First-principles data

BaGeMn (#129), (100) in-plane biaxial strain of -1% | PBEsol+DMFT | largest long-lived d-shell local moment in the paramagnetic state: 3.526 Bohr magnetons | largest instantaneous d-shell magnetic moment: 3.677 Bohr magnetons
CaFeO₃ (#221), lattice parameters set to BaFeO₃ values | PBEsol+DMFT | largest long-lived d-shell local moment in the paramagnetic state: 3.822 Bohr magnetons | largest instantaneous d-shell magnetic moment: 3.975 Bohr magnetons
Ag₂CsF₆Rh (#148) | PBEsol+DMFT | largest long-lived d-shell local moment in the paramagnetic state: 0.028 Bohr magnetons | largest instantaneous d-shell magnetic moment: 0.804 Bohr magnetons
TiAg2 (P4/nmm) | PBEsol+DMFT | largest long-lived d-shell local moment in the paramagnetic state: 0.080 Bohr magnetons | largest instantaneous d-shell magnetic moment: 1.671 Bohr magnetons | quasiparticle mass enhancement 1/Z: 1.115